Computed values

crystal & system & method & remark & shortest nonbonded distance from adsorbate O to surface H [Å] \\
\hline
acetone adsorbed on Si(111), with one H on each top Si atom & intact molecule, surface coverage 0.87 nm^-2 & r2SCAN+rVV10 & at best metastable, as a reacted form is lower in r2SCAN+rVV10 & 2.69 \\